First-principles data

Calculations on LaMo₆Se₄S₄ [P1] with r2SCAN+rVV10 yield an E_form of -1.02 eV/atom. With DFT-r2SCAN, we obtain for AgMg2InS4 [Cm] an E_form of -1.09 eV/atom. With DFT-r2SCAN, we obtain for TaCu [P4/nmm] an E_form of 0.08 eV/atom. With DFT-r2SCAN, we obtain for Na₂Ti₂As₂O [I4/mmm] an E_form of -1.44 eV/atom. With DFT-HSE06, we obtain for RbInMo₂O₈ (rubidium indium molybdate) [P3̄m1] an E_form of -1.98 eV/atom. Calculations on Ce2FeIr3 [R-3m] with DFT-r2SCAN yield an E_form of -0.73 eV/atom. Calculations on TiS2 [R-3m] with rev-vdW-DF2 yield an E_form of -1.37 eV/atom. When TiS2 (hexagonal, P-3m1) is measured, the formation enthalpy is -407.1 kJ/mol, or -1.406 eV/atom (298 K). Calculations on La2O2Se [P-3m1] with DFT-r2SCAN yield an E_form of -3.40 eV/atom. Calculations on In₅Ge [Cmmm] with r2SCAN+rVV10 yield an E_form of 0.10 eV/atom. Calculations on Ra₁₉In₉N₉ [C2/m] with r2SCAN+rVV10 yield an E_form of -0.49 eV/atom. With r2SCAN+rVV10, we obtain for CsHg₃ [P6₃/mmc] an E_form of -0.23 eV/atom. Calculations on Cs3AlTe3 [P21/c] with DFT-r2SCAN yield an E_form of -1.18 eV/atom. Calculations on Li₅In₄ [P3̄m1] with DFT-r2SCAN yield an E_form of -0.38 eV/atom. Calculations on PbSc16Ge15O56 [R-3m] with DFT-r2SCAN yield an E_form of -2.72 eV/atom. Calculations on Ba₈LaZr₆TaO₂₄ [Pm3̄m] with r2SCAN0 yield an E_form of -3.54 eV/atom. Calculations on Pd₅Pt₅Al₂ [C2/m] with DFT-r2SCAN yield an E_form of -0.47 eV/atom.